Computed values

Calculations on K₂CrReO₆ (potassium chromium rhenium oxide) (No. 225) with r²SCAN yield a D_calc of 5.93 g/cm^3, an energy relative to competing phases of 58 meV atom⁻¹ and a cohesive energy (E_coh) of 5.04 eV per atom. Calculations on K₂IrH₆ (potassium iridium hydride) (No. 225) with r²SCAN yield a D_calc of 3.35 g/cm^3 and a cohesive energy (E_coh) of 2.77 eV per atom. With r2SCAN+U, we obtain for BeAl₂VO₆ (beryllium aluminum vanadium oxide) (No. 2) a D_calc of 3.83 g/cm^3 and an energy relative to competing phases of 73 meV atom⁻¹. As measured, NaMnF3 (Pnma) has a density of 3.492 g/cm³ (X-ray density). With r2SCAN+U, we obtain for NaMnF₃ (sodium manganese fluoride) (No. 33) a D_calc of 3.55 g/cm^3 and an energy relative to competing phases of -8 meV atom⁻¹. Calculations on the Ce-Os-Ir compound Ce₂OsIr₃ (No. 194) with GGA-PBE yield a D_calc of 15.72 g/cm^3, an energy relative to competing phases of 32 meV atom⁻¹, a cohesive energy (E_coh) of 7.14 eV per atom and a D(EF) of 1.85 per eV per atom. Calculations on AgBiHf₂O₆ (silver bismuth hafnium oxide) (No. 31) with r²SCAN yield a D_calc of 9.77 g/cm^3 and a cohesive energy (E_coh) of 6.04 eV per atom. With r²SCAN, we obtain for Co₄Ge₃La₂Sb (No. 38) a D_calc of 7.83 g/cm^3, a cohesive energy (E_coh) of 4.62 eV per atom and a D(EF) of 0.56 per eV per atom. With r2SCAN+U, we obtain for AlFe₃H₄O₈ (No. 6) a D_calc of 4.04 g/cm^3 and an energy relative to competing phases of 14 meV atom⁻¹. With r²SCAN, we obtain for the W-Ni-Be compound W₆Ni₈Be₁₅ (No. 225) a D_calc of 10.02 g/cm^3, an energy relative to competing phases of 56 meV atom⁻¹, a cohesive energy (E_coh) of 5.21 eV per atom and a D(EF) of 0.29 per eV per atom. Calculations on AgGeLi₂O₄ (No. 129) with r²SCAN yield a D_calc of 4.39 g/cm^3, an energy relative to competing phases of 158 meV atom⁻¹, a cohesive energy (E_coh) of 4.14 eV per atom and a D(EF) of 0.05 per eV per atom. Calculations on Cs₂AgRhI₆ (cesium silver rhodium iodide) (No. 225) with r²SCAN yield a D_calc of 5.43 g/cm^3, an energy relative to competing phases of 55 meV atom⁻¹ and a cohesive energy (E_coh) of 2.60 eV per atom. Calculations on MgPtSi (Pnma) with GGA-PBE yield a D_calc of 8.37 g/cm^3, an energy relative to competing phases of -69 meV atom⁻¹, a cohesive energy (E_coh) of 4.59 eV per atom and a D(EF) of 0.29 per eV per atom. With HSE, we obtain for Ac₂MnPdO₆ (actinium manganese palladium oxide) (No. 225) a D_calc of 9.28 g/cm^3. With r2SCAN+rVV10, we obtain for the Gd-Au-Bi compound Gd₃Au₃Bi₄ (No. 220) a D_calc of 12.24 g/cm^3, an energy relative to competing phases of -41 meV atom⁻¹ and a cohesive energy (E_coh) of 4.22 eV per atom. Calculations on FeTaO₄ (iron tantalum oxide) (No. 13) with r2SCAN+U yield a D_calc of 6.72 g/cm^3 and an energy relative to competing phases of 22 meV atom⁻¹. In the lab, HMnO2 (P21/c) shows a density of 4.3 g/cm³ (manganite (γ)). With r²SCAN, we obtain for manganite (HMnO₂) a D_calc of 4.32 g/cm^3, an energy relative to competing phases of -19 meV atom⁻¹ and a cohesive energy (E_coh) of 4.52 eV per atom.